Task: estimate the LDA (VWN) result for HfVAlC (P-6m2) (P3m1 ordering, 0% unlike pairs).
Answer: density of states N(E) averaged over approximately EF ± 0.4 eV 0.510 states/eV per atom